hexagonal Sc4SbGaN2 in P-6m2, No. 187; r2SCAN; density of states within about 0.2 eV of the Fermi energy 0.440 states/eV per atom
hexagonal Ir3Ni3Ge2Si in P-62m, No. 189; SCAN; density of states within about 0.2 eV of the Fermi energy 0.558 states/eV per atom
tetragonal Hf3VC4 in I4/mmm, No. 139; PBEsol; density of states within about 0.2 eV of the Fermi energy 0.354 states/eV per atom; Voigt–Reuss–Hill shear modulus 188.8 GPa; Hill-averaged Young's modulus 455.1 GPa; elastic tensor component C11 544.7 GPa; elastic tensor component C12 108.7 GPa; elastic tensor component C13 114.1 GPa
orthorhombic ScAuCu in Cmcm, No. 63; r²SCAN+rVV10; density of states within about 0.2 eV of the Fermi energy 0.482 states/eV per atom
tetragonal MgNi in P4/mmm, No. 123; r2SCAN; density of states within about 0.2 eV of the Fermi energy 0.367 states/eV per atom; mean Fermi speed 5.869 10⁵ m/s
hexagonal Mg4IrNiIn2 in P-6m2, No. 187; r²SCAN+rVV10; density of states within about 0.2 eV of the Fermi energy 0.529 states/eV per atom
rhombohedral Ca2Co3Au in R-3m, No. 166; PBEsol; density of states within about 0.2 eV of the Fermi energy 0.826 states/eV per atom; near-EF spin polarization -55.28 %; Voigt–Reuss–Hill shear modulus 47.16 GPa; Hill-averaged Young's modulus 122.9 GPa; elastic tensor component C11 173.0 GPa; elastic tensor component C12 85.32 GPa
Ta2CuPdAl2 in C2/m; HISS; density of states within about 0.2 eV of the Fermi energy 0.417 states/eV per atom
hexagonal WZrGe2 in P-6m2, No. 187, in the WTiGe2 lattice; vdW-DF3-opt2 (remark: doubtful); density of states within about 0.2 eV of the Fermi energy 0.561 states/eV per atom
tetragonal HfAlC2 in P4/mmm, No. 123; PBEsol; density of states within about 0.2 eV of the Fermi energy 0.591 states/eV per atom; mean Fermi speed 4.466 10⁵ m/s; Voigt–Reuss–Hill shear modulus 114.3 GPa; Hill-averaged Young's modulus 290.6 GPa; elastic tensor component C11 389.2 GPa; elastic tensor component C12 152.5 GPa
ZnCdO2 in P4/mmm, +3.6% uniaxial strain along [001], other dimensions held; r²SCAN+D4; density of states within about 0.2 eV of the Fermi energy 0.053 states/eV per atom; total energy per atom referenced to zero strain 9.657 meV/atom; axial stress under uniaxial loading (tensile positive) 7.326 GPa
tetragonal ordered Mg0.75Zn0.25Au in P4/mmm, No. 123; r2SCAN; density of states within about 0.2 eV of the Fermi energy 0.263 states/eV per atom
tetragonal NbAg2Cu in P4/mmm, No. 123, in the NbRu2Cu lattice; SOGGA (remark: doubtful: a missing or small moment may come from starting with too little spin, or none); density of states within about 0.2 eV of the Fermi energy 1.728 states/eV per atom; mean Fermi speed 1.991 10⁵ m/s
tetragonal W3Cu2 in I4/mmm, No. 139; PBEsol; density of states within about 0.2 eV of the Fermi energy 0.700 states/eV per atom; Voigt–Reuss–Hill shear modulus 87.42 GPa; Hill-averaged Young's modulus 235.0 GPa; elastic tensor component C11 328.0 GPa; elastic tensor component C12 227.1 GPa; elastic tensor component C13 196.5 GPa
Be2Si in Fm-3m; r²SCAN+D3(BJ); density of states within about 0.2 eV of the Fermi energy 0.127 states/eV per atom
cubic IrGe in P213, No. 198; WC; density of states within about 0.2 eV of the Fermi energy 0.179 states/eV per atom
PdTe2 in P-3m1; TPSS; density of states within about 0.2 eV of the Fermi energy 0.487 states/eV per atom; mean Fermi speed 6.549 10⁵ m/s
cubic Fe2NiSi in F-43m, No. 216; vdW-DF; density of states within about 0.2 eV of the Fermi energy 0.769 states/eV per atom; mean Fermi speed 3.273 10⁵ m/s; near-EF spin polarization -43.11 %; maximum local spin moment 2.671 μB
tetragonal ZrNbAs in I4/mmm, No. 139, in the ZrNbSb lattice; r²SCAN+SOC; density of states within about 0.2 eV of the Fermi energy 0.539 states/eV per atom
trigonal Ti6N in P-31m, No. 162; r²SCAN+rVV10; density of states within about 0.2 eV of the Fermi energy 0.728 states/eV per atom
D022 NbPd3, [110], [001] shear strain component = +3.6%; r2SCAN; density of states within about 0.2 eV of the Fermi energy 0.451 states/eV per atom; mean Fermi speed 4.748 10⁵ m/s; total energy per atom referenced to zero strain 6.951 meV/atom; shear stress component 4.058 GPa
Ta2Nb in I4/mmm; r2SCAN; density of states within about 0.2 eV of the Fermi energy 1.360 states/eV per atom; mean Fermi speed 4.995 10⁵ m/s; Voigt–Reuss–Hill shear modulus 55.90 GPa; Hill-averaged Young's modulus 153.0 GPa; elastic tensor component C11 272.4 GPa; elastic tensor component C12 150.2 GPa
ScTiP2 in R-3m; LDA; density of states within about 0.2 eV of the Fermi energy 0.529 states/eV per atom; mean Fermi speed 4.207 10⁵ m/s
tetragonal Sr2Ca in I4/mmm, No. 139; OFR2 (remark: doubtful: the average over energy may be far from the value at the Fermi level itself, and can even change the other way); density of states within about 0.2 eV of the Fermi energy 1.231 states/eV per atom
MgRh2In in P4/mmm; HSE06; density of states within about 0.2 eV of the Fermi energy 0.276 states/eV per atom; mean Fermi speed 7.336 10⁵ m/s; Voigt–Reuss–Hill shear modulus 81.97 GPa; Hill-averaged Young's modulus 208.9 GPa; elastic tensor component C11 270.9 GPa; elastic tensor component C12 77.04 GPa
tetragonal Zr2ZnIn in I4/mmm, No. 139; HSE06; density of states within about 0.2 eV of the Fermi energy 0.621 states/eV per atom; mean Fermi speed 4.730 10⁵ m/s
cubic HfAu2Al in Fm-3m, No. 225; r2SCAN; density of states within about 0.2 eV of the Fermi energy 0.279 states/eV per atom; mean Fermi speed 8.688 10⁵ m/s; ħω_p (directional average) 5.870 eV; ⟨ρλ⟩ (orientational average) 13.70 10⁻¹⁶ Ω m²
orthorhombic Cu5ZnAl2 in Cmmm, No. 65, in the Ni5ZnAl2 lattice; HISS; density of states within about 0.2 eV of the Fermi energy 0.171 states/eV per atom
rhombohedral MoGeO2 in R-3m, No. 166, uniaxial [11-20] strain of -2%; LDA (remark: doubtful); density of states within about 0.2 eV of the Fermi energy 0.337 states/eV per atom
tetragonal HfAu5Al4 in P4/mmm, No. 123; LDA (VWN); density of states within about 0.2 eV of the Fermi energy 0.418 states/eV per atom
orthorhombic TaAu in Cmme, No. 67; PBEsol; density of states within about 0.2 eV of the Fermi energy 0.706 states/eV per atom; mean Fermi speed 4.807 10⁵ m/s; Voigt–Reuss–Hill shear modulus 29.68 GPa; Hill-averaged Young's modulus 84.82 GPa; polycrystalline Poisson's ratio ν (Hill average) 0.429; longitudinal sound velocity vl (polycrystalline) 3.614 km/s
orthorhombic Mo2CuNi in Pmm2, No. 25; HSE06; density of states within about 0.2 eV of the Fermi energy 0.455 states/eV per atom; mean Fermi speed 4.582 10⁵ m/s